DFT results

InMnGaBr6 (space group P312) by HSE06 → magnetic moment 0.56 μB/atom
LaCoGe (space group P4/nmm), ferromagnetic by HISS → magnetic moment 0.64 μB/atom
CrPt2Al (space group P4/mmm), at the lattice parameters of CrPt2Ga by PBEsol → magnetic moment 0.00 μB/atom
Fe7InN2 (space group Fm-3m), (001) biaxial strain, ε∥ = +1.5%, ε⊥ = 0 by r2SCAN (remark: doubtful) → magnetic moment 1.73 μB/atom